{"formula": "the aqueous cleavage of the Si-O bond of Si(CH2OH)(OH)2-OSiH3 (a cluster model of a low-k film or a silane's monolayer) by water", "case": "3 further explicit waters, in pure water, associative path", "xc": "LC-ωPBE-D3(BJ)/SMD//B3LYP-D4", "remark": "this method missed its lab check; the change with temperature is unreliable", "per-bond log10 TST rate (rate in s⁻¹) in water alone at T = 80 °C": -0.7, "per-bond log10 TST rate (rate in s⁻¹) in water alone at T = 160 °C": -0.1}
{"formula": "vacancy-compensated Gd-doped HfO2 in the antipolar Pbca structure, 6.25% Gd on cation sites, 1.56% V_O on O sites", "case": "clamped to the polar phase's (001) plane at -1% biaxial strain, in its own lowest orientation, one quasi-random Hf30Gd2O63 cell", "xc": "PBEsol", "remark": "not checked against measurements", "ΔE vs. polar Pca21 film [meV per formula unit]": -15.1}
{"formula": "o-ZrO2 (Pca2₁, polar) with 3.12% of O sites vacant and uncompensated", "case": "clamped to the polar phase's (111) plane at +2% biaxial strain, in its own lowest orientation, Zr32O62 cell", "xc": "r2SCAN+rVV10", "effective coordination of Zr atoms": 6.4, "mean bond length around Zr [Å]": 2.152, "effective coordination of O atoms": 3.4, "mean bond length around O [Å]": 2.152}
{"formula": "a-InZnO (In:Zn = 1:2)", "case": "O atom (bonded to 2 In and 2 Zn; 3.71 Å from the defect) at interstitial H (charge -1; as a hydroxyl; nearest metals Zn at 2.4 Å, Zn at 2.5 Å, In at 2.9 Å, Zn at 3.0 Å and In at 3.1 Å)", "xc": "HSE06 on r2SCAN geometries", "remark": "such values missed their lab check; a learned potential made the glass; it may ionize in a larger cell; metals trap two of the electrons, and in HSE06 such forms are almost never as stable as charge +1; includes a lasting rearrangement of the glass; the sign means little, as η is near 1", "electric quadrupole coupling constant C_Q of the O-17 nucleus [MHz]": 1.97}
{"formula": "cubic scandium oxide", "case": "fluorine atom occupying an oxygen lattice site neighboring interstitial hydrogen, charge -1, C1 symmetry, local vibrational mode: the 2nd highest of 3", "xc": "r2SCAN", "Δω_harm (H→D at the defect) [cm⁻¹]": -350.5, "harmonic H/D frequency ratio with the defect's H replaced by D": 1.389}
{"formula": "θ-TaN(0001), with a full layer of NH in the places of the next N", "case": "C atom (in C6H18HfN3; bonded to 3 H and N; one of 6 alike) of the adsorbed product of the step N-H* + Hf(NMe2)4 → N-Hf(NMe2)3* + HNMe2, coverage 1.12 per nm²", "xc": "r2SCAN+rVV10", "remark": "an idealized termination; the program warned about the relaxation's electronic state; the product may have lower forms", "C-H bond length (min) [Å]": 1.09, "longest C–H bond length [Å]": 1.11, "bond distance R(C–N) [Å]": 1.45, "vertical offset Δz from the highest non-H atom of the pre-adsorption surface [Å]": 3.5}
{"formula": "h-BN", "sg": "P63/mmc", "case": "Be on B's site, at the measured lattice, charge 0, spin 1/2, about C2v symmetry, nucleus: Be with 3 N at 1.54 to 1.58 Å, part of the defect, 1.58 Å from the atom with the most spin", "xc": "r2SCAN on HSE06 geometries", "isotropic hyperfine coupling constant for ⁹Be [MHz]": 3.46, "⁹Be dipolar HFC constant A_dip (A∥ = A_iso + 2A_dip) [MHz]": -0.62, "⁹Be nuclear quadrupolar coupling constant CQ [MHz]": 2.33, "Voronoi atomic spin population ρ [electrons]": -0.007}
{"formula": "amorphous 1:3:6 indium-gallium-zinc oxide", "case": "O atom (bonded to 2 Ga and 1 Zn; 3.56 Å from the defect) at an O vacancy (charge 0; the missing O was bonded to 1 In, 1 Ga and 2 Zn; nearest metals In at 1.6 Å, Ga at 1.9 Å, Zn at 2.1 Å, Zn at 2.1 Å and Zn at 3.5 Å)", "xc": "r2SCAN", "remark": "not checked against measurements; a learned potential made the glass; with the core hole its sign may differ", "ΔEB(O 1s, initial state) with respect to the pristine-film O average [eV]": 0.20, "O 1s BE shift (initial state only, same atom, defective minus pristine) [eV]": -0.22}
{"formula": "bilayer of boron phosphide on MoSSe (Se-Mo-S from the bottom) in AbA Bc stacking", "case": "sites lettered from the bottom, anions in capitals, strained to a common lattice", "xc": "HSE06 on r2SCAN+rVV10 geometries", "remark": "not checked against measurements", "E_VBM(K) − E_vac (top side) [eV]": -5.481, "layer 1 character of the valence-band maximum (bottom layer = 1) [%]": 2, "layer 2 character of the valence-band maximum (bottom layer = 1) [%]": 98, "conduction band edge at K with respect to the vacuum level above the slab [eV]": -4.212, "layer 1 character of the conduction-band minimum (bottom layer = 1) [%]": 9, "layer 2 character of the conduction-band minimum (bottom layer = 1) [%]": 91}
{"formula": "hexagonal lanthanum oxide", "sg": "P-3m1", "case": "germanium atom occupying a lanthanum lattice site neighboring interstitial oxygen, in its lowest form at each charge", "xc": "HSE06", "remark": "not checked against measurements", "relaxation volume in charge state +2 with the Fermi level at the valence band maximum [Å3]": 11.9, "charge-state +2 relaxation volume, Fermi level pinned to the conduction band edge [Å3]": 13.6}
{"formula": "dissociation of adsorbed cyclo[CH2CH2CH2CHCH] into adsorbed cyclo[CH2CH2CHCHCH] and adsorbed H on the Al/Cu-terminated η2-CuAl(001) slab (axis convention b < c < a)", "xc": "harmonic transition-state theory on r2SCAN+rVV10//rev-vdW-DF2", "remark": "the same calculation in rev-vdW-DF2 missed its lab check on barriers", "200 °C forward rate constant, log10(k/s⁻¹)": 2.7, "300 °C forward rate constant, log10(k/s⁻¹)": 4.5, "400 °C forward rate constant, log10(k/s⁻¹)": 5.8, "log10 of the reverse rate constant in s⁻¹ at 300 °C, per site at unit coverages": 7.1, "log10 of the probability of reaction per surface impingement from the gas at 300 °C": -2.3}
{"formula": "polar orthorhombic (Pca21) Hf0.5Zr0.5O2 with Sn on 6.25% of the cation sites", "case": "(001) film at 0% biaxial strain, one quasi-random Hf15Zr15Sn2O64 cell, uniform polarization reversal with the polar and spacer layers swapping roles", "xc": "LDA", "remark": "not checked against measurements", "polarization reversal barrier [meV per formula unit]": 56.4, "energy of the switched state relative to the initial state, with the dopant sites unchanged [meV per formula unit]": 0.1, "Ps = ΔP/2 along the c axis [μC/cm2]": 55.3}
{"formula": "reaction Ni(iPr-amd)2* → Ni(CH3CH(CH2)NC(CH3)NCH(CH3)CH3)(iPr-amd)* + H* on Al/Ni-terminated NiAl(110) precovered with 12.2 Al per nm²", "case": "1.64 nm² cell, iPr-amd: N,N'-diisopropylacetamidinate", "xc": "harmonic transition-state theory on rev-vdW-DF2", "remark": "this method missed its lab check on clean surfaces' barriers; the surface itself rearranges; may be too fast, as any rise to the separated fragments isn't counted", "200 °C forward rate constant, log10(k/s⁻¹)": 1.2, "300 °C forward rate constant, log10(k/s⁻¹)": 3.2, "400 °C forward rate constant, log10(k/s⁻¹)": 4.6, "log10 of the probability of reaction per surface impingement from the gas at 300 °C": 0.0}
{"formula": "amorphous 2:1:1 indium-gallium-zinc oxide", "case": "Zn atom (bonded to 4 O; to 5 O without the defect; 3.05 Å from the defect) at an O vacancy (charge +2; the missing O was bonded to 1 In, 2 Ga and 1 Zn; nearest metals Ga at 2.1 Å, Ga at 2.3 Å, In at 2.7 Å, Ga at 3.0 Å and Zn at 3.0 Å)", "xc": "r2SCAN", "remark": "such values missed their lab check; a learned potential made the glass; includes a lasting rearrangement of the glass", "⁶⁷Zn NMR quadrupolar coupling parameter C_Q [MHz]": 28.5, "quadrupolar asymmetry": 0.42}
{"formula": "TiN/o-Hf0.5Zr0.5O2/TiN stack in short circuit ((001)-oriented Pca2_1 film, Ti-terminated (111) electrodes)", "case": "8 cation planes thick, ordered alloy, rock-salt TiN strained to fit the film, single domain, polarization counted from cubic fluorite, with Si in place of all the outermost cations at its top interface, polarized toward the top interface", "xc": "PBEsol with a finer k-mesh on r2SCAN+rVV10 geometries", "remark": "the same calculation in HSE06 missed its lab check; an interface reacted", "electron Schottky barrier height with polarization pointing away from the interface [eV]": 0.70, "Φn (P pointing toward the interface) [eV]": 0.32, "Φp (P pointing away from the interface) [eV]": 3.31, "Φp (P pointing toward the interface) [eV]": 3.70}
{"formula": "interstitial O near the interface of SiO2 on 4H-SiC(1-100)", "case": "0.0 Å into the 4H-SiC from interface 2, bonded to 1 C + 1 Si at charge +1, bonded to 2 Si at charge -2", "xc": "HSE06", "remark": "one site in one model; a metastable level; its rebonding leaves an atom further out short of a bond; its depth differs with its charge; this method missed its lab check", "Et − Ev (0/-1), 4H-SiC [eV]": 3.11, "0/-1 defect level measured down from the conduction-band bottom of 4H-SiC [eV]": 0.02, "(0/-1) charge transition level above the VBM of amorphous SiO2 [eV]": 5.61, "depth of the (0/-1) defect level below the conduction band edge of amorphous SiO2 [eV]": 1.86}
{"formula": "a-GaZnO (Ga:Zn = 1:2)", "case": "Zn atom (bonded to 4 O; 3.42 Å from the defect) at interstitial H (charge -1; as a hydroxyl; nearest metals Zn at 2.4 Å, Zn at 2.5 Å, Ga at 2.6 Å, Zn at 2.7 Å and Ga at 3.2 Å)", "xc": "LAK on r2SCAN geometries", "remark": "such values missed their lab check; a learned potential made the glass; the structure isn't a minimum in HSE06; metals trap two of the electrons, and in HSE06 such forms are almost never as stable as charge +1; includes a lasting rearrangement of the glass", "⁶⁷Zn NMR quadrupolar coupling parameter C_Q [MHz]": 16.3}
{"formula": "Si(100)-(2×1):Cl with one Cl per dimer Si atom", "case": "one impact of a neutral 25 eV Kr atom, incident along the normal, aimed at a point 0.1 Å from the highest Si atom, on a line that passes 0.75 Å from Cl 1.9 Å above the top and 0.10 Å from Si at the top, slab at 0 K", "xc": "r2SCAN molecular dynamics", "remark": "not checked against measurements; one trajectory, not a mean", "broken-bond count in the slab among the atoms that remain, after relaxation": 2, "number of bonds formed anew between the slab's remaining atoms, relaxed structure": 2}
{"formula": "hexagonal zirconium diboride", "sg": "P6/mmm", "case": "diffusion of interstitial tantalum", "xc": "PBEsol on r2SCAN geometries", "remark": "not checked against measurements", "migration barrier within the (001) plane [eV]": 1.62, "upper bound on the migration barrier for three-dimensional diffusion [eV]": 1.94}
{"formula": "orthorhombic dinickel silicide", "sg": "Pnma", "case": "B trapped at a vacancy of Ni, the lowest of the inequivalent Ni sites", "xc": "RPBE on rescaled r2SCAN geometries", "remark": "not checked against measurements; includes the vacancy's move to another kind of site", "base-10 logarithm of the number of vacancies per host atom needed to bind half of the boron atoms at 100 °C": -8.4, "base-10 logarithm of the number of vacancies per host atom needed to bind half of the boron atoms at 400 °C": -4.9, "base-10 logarithm of the number of vacancies per host atom needed to bind half of the boron atoms at 800 °C": -3.3}
{"formula": "substitutional Mg on Si sites at the (112)[1-10] symmetric tilt grain boundary of C11b-WSi2", "case": "substituting on the most open Si site, one solute atom per 0.82 nm²", "xc": "r2SCAN", "remark": "not checked against measurements", "segregation energy relative to a substitutional site in bulk WSi2 (negative = favorable segregation) [eV]": -0.23}
{"formula": "SF6 adsorbed on fluorinated rutile SnO2(110), with 4.7 terminal F and 4.7 bridging F per nm²", "case": "coverage 0.78 per nm², intact", "xc": "HSE06-D3//r2SCAN+rVV10", "remark": "not checked against measurements; depends on the slab's thickness", "adsorption energy (negative if bound) [eV]": -0.25}
{"formula": "Cp adlayer on aluminum-terminated Ni2Al3(10-11)", "case": "1.21 nm² cell", "xc": "rev-vdW-DF2", "remark": "not checked against measurements", "adsorbate formation energy averaged over the layer, 0.8 nm⁻², with chemical potentials set by CH4(g) and H2(g) [eV]": 4.31, "adsorbate formation energy averaged over the layer, 1.7 nm⁻², with chemical potentials set by CH4(g) and H2(g) [eV]": 4.44, "adsorbate formation energy averaged over the layer, 2.5 nm⁻², with chemical potentials set by CH4(g) and H2(g) [eV]": 4.58, "adsorbate formation energy averaged over the layer, 3.3 nm⁻², with chemical potentials set by CH4(g) and H2(g) [eV]": 4.82, "adsorbate formation energy averaged over the layer, 4.1 nm⁻², with chemical potentials set by CH4(g) and H2(g) [eV]": 5.21, "adsorbate formation energy averaged over the layer, 5.0 nm⁻², with chemical potentials set by CH4(g) and H2(g) [eV]": 5.58}
{"formula": "β-gallium oxide", "case": "chlorine atom occupying an oxygen lattice site neighboring a lithium atom occupying a gallium lattice site, charge +1, spin 1, on the Ga site with 4 O at a mean 1.84 Å and the O site with 3 Ga at a mean 1.91 Å, about Cs symmetry, nucleus: Ga with 6 O at 1.93 to 2.07 Å, 1.99 Å from the atom with the most spin, mean of 2 alike", "xc": "DD-PBE0 on HSE06 geometries", "remark": "the isotropic part lacks core polarization", "isotropic hyperfine parameter a(⁶⁹Ga) [MHz]": -28.8, "⁶⁹Ga anisotropic hyperfine parameter b (A∥ = a + 2b) [MHz]": -0.26}
{"formula": "cubic platinum dialuminide", "sg": "Fm-3m", "case": "vacancy-mediated tin diffusion, on Al's site, paired with a vacancy of Al", "xc": "r2SCAN", "remark": "not checked against measurements", "impurity–vacancy binding energy (positive if attractive) [eV]": 0.25}
{"formula": "clean Mo(110)", "case": "band of the antisymmetric N-H stretch of NH2 bonded to two Mo (one mode per cell) at the reacting site before the step NH2* → NH* + H* (earlier: NH2 is adsorbed alone), 1.1 nm² cell", "xc": "rev-vdW-DF2", "remark": "not checked against measurements", "absolute IR intensity A per cell (E-field perpendicular to the surface) [km/mol]": 0.0}
{"formula": "reaction Ir(MeCp)(chd)* → Ir(cyclo[CH2CHCHCHCHCH])(MeCp)* + H* on Ir(211) precovered with 7.7 CO per nm²", "case": "1.82 nm² cell, chd: 1,3-cyclohexadiene", "xc": "harmonic transition-state theory on RPBE//rev-vdW-DF2", "remark": "any barrier to entering the layer is left out; may be too fast, as any rise to the separated fragments isn't counted", "log10 γ (reaction probability per gas-phase collision with the surface, no blocking by the layer, 300 °C)": -39.7}
{"formula": "Ti(N(CH3)2)2Cl2 adsorbed on Si-terminated C49-TiSi2(021) (axes a < c < b)", "xc": "detailed balance with unit sticking on optB88-vdW//rev-vdW-DF2", "remark": "the same calculation in rev-vdW-DF2 missed its lab check on binding energies; some starts fell apart, so it may be short-lived", "log10 of the rate constant for desorption in s⁻¹ at 200 °C": 4.2, "log10 of the rate constant for desorption in s⁻¹ at 300 °C": 7.1, "log10 of the rate constant for desorption in s⁻¹ at 400 °C": 9.1}
{"formula": "gaseous GaCl(NEt2)", "case": "name: chloro(diethylamido)gallium", "xc": "G0W0@ωB97X-D3(BJ)//ωB97X-D3(BJ)", "remark": "not checked against measurements", "ionization energy of occupied level 13, counted from the highest, degenerate levels grouped [eV]": 14.6, "ionization energy of occupied level 14, counted from the highest, degenerate levels grouped [eV]": 15.9, "ionization energy of occupied level 15, counted from the highest, degenerate levels grouped [eV]": 16.2, "ionization energy of occupied level 16, counted from the highest, degenerate levels grouped [eV]": 19.4, "ionization energy of occupied level 17, counted from the highest, degenerate levels grouped [eV]": 20.7, "ionization energy of occupied level 18, counted from the highest, degenerate levels grouped [eV]": 23.0}
{"formula": "Si-C bond-breaking step in wet etching of low-k SiCOH (modeled by the Si(OH)F2-CH3 cluster) by aqueous NH2O⁻", "case": "3 further explicit waters, etchant at 1 mol/L, associative path", "xc": "r2SCAN-D4/SMD//B3LYP-D4", "remark": "this method missed its lab check; the change with temperature is unreliable", "log10 of the pseudo-first-order Eyring rate constant per bond in s⁻¹ at 80 °C and 1 mol/L etchant": -3.3}
{"formula": "Sr,Nb-codoped polar orthorhombic HfO2 (Pca2₁) with 3.12% Sr and 6.25% Nb on the cation sites", "case": "stress-free, one quasi-random Hf29Nb2SrO64 cell", "xc": "r2SCAN+rVV10", "mass density ρ [g/cc]": 10.089, "ω_eff of the polar phonons [cm⁻¹]": 303}
{"formula": "initially clean W(110) with 10.6 Cl atoms added per nm²", "case": "recoil ejection of WCl from the surface, kick along the outward normal to the group WCl as a whole, which has 10 W-W bonds to the surface and whose W lies 2.38 Å below the highest atom, 0.85 nm² cell at 0 K", "xc": "r2SCAN+rVV10 on r2SCAN geometries", "remark": "the same calculation in r2SCAN missed its lab check on differences between elements' cohesive energies", "E_removal (neutral WCl to infinite separation, unrelaxed) [eV]": 9.06}